| crystal | system | method | remark | result |
|---|---|---|---|---|
| O vacancy near the amorphous HfO2/amorphous Al2O3 interface | d = 5.2 Å from interface 2 into a-HfO2, local coordination 4 × Hf | DFT-HSE06 | one site in one model; a metastable level; this method missed its lab check | Et − Ev (+1/0), a-HfO2 3.75 eV; separation between the amorphous HfO2 conduction-band edge and the +1/0 trap level, EC − Et 1.80 eV; Et − Ev (+1/0), a-Al2O3 3.49 eV; separation between the amorphous Al2O3 conduction-band edge and the +1/0 trap level, EC − Et 1.95 eV |
| an O vacancy with added H near the interface of amorphous HfO2 on amorphous SiO2 | 1.2 Å into the amorphous HfO2 from interface 1 | TASK | one site in one model; the glass itself may hold the carrier; includes a wider rearrangement of the stack; its rebonding leaves an atom further out short of a bond; its depth differs with its charge; the same calculation in HSE06 missed its lab check | Et − Ev (+1/-1), a-HfO2 4.34 eV |